Simulation summary

[PBEsol+SOC] CrIr3 (Pm-3m): DOS near EF (about ±0.4 eV) = 0.804 states/eV per atom, largest on-site spin moment = 1.677 μ_B, maximum on-site orbital magnetic moment (absolute value) = 0.053 μ_B
[PBEsol] Ti6Ir7Al16 (Fm-3m), Rh substituting for Ir (site 2 of 2), 1 in 7: DOS near EF (about ±0.4 eV) = 0.542 states/eV per atom
[HSE03] TiNi₃Zn₂ (P3̄m1), Co incorporated on the Ni sublattice (Co_{Ni}) (next to 1 Ti and 7 Zn), 4.17% Co doping: DOS near EF (about ±0.4 eV) = 0.552 states/eV per atom
[r2SCAN+SOC] BaIn₄Ga₃ (P4/mmm), Rb incorporated on the Ba sublattice (Rb_{Ba}), 1 out of 4: DOS near EF (about ±0.4 eV) = 0.291 states/eV per atom
[r2SCAN] Zr₂WMo₃ (R3̄m), neutral Zr vacancy (V_{Zr}), 24 atoms/cell: DOS near EF (about ±0.4 eV) = 0.785 states/eV per atom
[HSE12s] La₂Ru₅Si₄ (Fmmm), Au incorporated on the Ru sublattice (Au_{Ru}) (site 2 of 3), 20% Au doping: DOS near EF (about ±0.4 eV) = 0.361 states/eV per atom
[PBEsol] VW₃Cr₂B₄ (C2) (remark: doubtful: it relaxed to a cell whose proportions differ from the given one's by over 8%): DOS near EF (about ±0.4 eV) = 0.570 states/eV per atom
[N12] Fe₂PtNi (I4/mmm): DOS near EF (about ±0.4 eV) = 0.828 states/eV per atom, spin polarization P close to the Fermi level = -30.79 %, largest on-site spin moment = 2.620 μ_B
[HSE12s] Mg₂PdAu₄Zn (P4/mmm), Ga incorporated on the Au sublattice (Ga_{Au}), 1 out of 16 (remark: doubtful): DOS near EF (about ±0.4 eV) = 0.235 states/eV per atom
[r2SCAN+D3(BJ)] Pd₁₆Al₁₅Ga (Fm3̄m): DOS near EF (about ±0.4 eV) = 0.319 states/eV per atom
[BEEF-vdW] Y₄GeBiTe₂ (P2/m): DOS near EF (about ±0.4 eV) = 0.317 states/eV per atom
[HSEsol] SrCu₂Al₃ (P6/mmm) (remark: doubtful): DOS near EF (about ±0.4 eV) = 0.239 states/eV per atom
[r2SCAN] Ru₄Ir₅ (I4/mmm), neutral Ru vacancy (V_{Ru}), 27 atoms/cell: DOS near EF (about ±0.4 eV) = 0.976 states/eV per atom
[HSE06] Ca3LaTi4O12 (Pm), Sc substituting for Ti (site 2 of 2), 1 in 8: DOS near EF (about ±0.4 eV) = 0.111 states/eV per atom
[HSE06] Sr₃Si₅ (P31m), neutral interstitial H atom (Hᵢ), 24 atoms/cell: DOS near EF (about ±0.4 eV) = 0.247 states/eV per atom
[r2SCAN+rVV10] CoNi₅S₈ (F4̄3m), Se incorporated on the S sublattice (Se_{S}) (next to 4 Ni), 6.25% Se doping: DOS near EF (about ±0.4 eV) = 0.534 states/eV per atom